Computed values

Q: What does harmonic transition-state theory on optB88-vdW//rev-vdW-DF2 give for the reaction Co(iPr-dad)2* → Co(CH3CH(CH3)NCHCNCH(CH3)CH3)(iPr-dad)* + H* on Si-terminated CoSi2(111) precovered with 0.7 iPr-dad per nm² (1.49 nm² cell, iPr-dad: 1,4-diisopropyl-1,4-diazabutadiene) (remark: the same calculation in rev-vdW-DF2 missed its lab check on clean surfaces' barriers; any barrier to entering the layer is left out; may be too fast, as any rise to the separated fragments isn't counted)?
A: The common logarithm of the reaction probability per surface collision from the gas phase at 300 °C, layer blocking not included is -3.3.

Q: What does harmonic transition-state theory on RPBE//rev-vdW-DF2 give for the reaction Ir(EtCp)(chd)* → Ir(chd)* + (EtCp)* on Ir(211) precovered with 5.5 H per nm² (1.82 nm² cell, chd: 1,3-cyclohexadiene) (remark: may be too fast, as any rise to the separated fragments isn't counted)?
A: The common logarithm of the reaction probability per surface collision from the gas phase at 300 °C, layer blocking not included is -5.1.